DFT results

| formula | symmetry | case | theory | remark | result |
|---|---|---|---|---|---|
| CsCl-type AlCo | - | - | r2SCAN | - | DOS near E_F (about ±0.4 eV) 0.463 states/eV per atom |
| Pd3NiGe4 | Pm | As substituting for Ge (next to 2 Ge, 2 Ni and 4 Pd), 1 in 16 | HSE06 | doubtful: it includes the strain energy of another functional's geometry | energy of substitution 0.3 eV |
| S₄Se₂Sn₃ | R3 | ultrathin sheet, 3 layers | LDA | - | orientationally averaged effective hole mass (harmonic average) 1.037 m_0 |
| Mg3IrCu2 | P-3m1 | Fe substituting for Cu (site 3 of 3), 1 in 12 | HSE06 | doubtful | DOS near E_F (about ±0.4 eV) 0.294 states/eV per atom |
| chalcopyrite AgInTe₂ | - | Rh_Ag, 1 in 10 | WC | doubtful: the moment doesn't fit the electron count, so bands are partly filled on this k-mesh | M_tot per cell 0.741 μB; largest atomic spin magnetic moment 0.459 μB |
| Ag₂S₄SiZn(010) | Pmn2₁ | 13.8 Å film | mBEEF | doubtful: it includes the strain energy of another functional's geometry | surface energy γ 0.2 J m⁻² |
| Al₂OTi₆ | P3̄m1 | - | SevenNet-0 (machine-learned potential) | - | lowest Γ-point phonon frequency excluding acoustic modes (imaginary reported as negative) 24.99 cm^-1 |
| Ge₂PdZr₂(100) | P4/mbm | 6.6 Å film | r²SCAN+D3(BJ)-ATM | - | vacuum work function 3.5 eV |